L-SbOF, neutral O vacancy, periodic cell with 24 atoms / LDA / calculated largest energy gap near the Fermi level 1.463 eV / calculated highest occupied to lowest unoccupied eigenvalue gap 1.463 eV
GaIn3Se4 in No. 156, neutral In vacancy (site 3 of 3), supercell size: 32 atoms, reference: pure elements / LDA (remark: doubtful: it includes the strain energy of another functional's geometry) / E_form 2.54 eV
PdPtSi in No. 119, Ni-on-Pt substitution, +3% (001) epitaxial strain, dopant fraction 1/8 / PBEsol / electronic DOS in a window of about ±0.4 eV centered on the Fermi energy 0.375 states/eV per atom
HgMnSeTe in No. 156, (11-20) surface plane, slab thickness = 8.8 Å / HSE06 (remark: not the ground state) / magnetic moment per atom 1.25 μB per atom
rhombohedral WS2, 2D form, 3-layer / PBE+D3(BJ) / conduction-band effective mass 0.63 mₑ
costibite (CoSbS), (100) surface plane, slab thickness = 3.6 Å / PBE / electron affinity χ 4.58 eV
MoWS2Se2 in No. 6, 2D form, 2-layer / LDA / ionization potential 5.43 eV
VTiGe2Si2 in No. 5 / SevenNet-0 (machine-learned potential) / E_f -0.41 eV per atom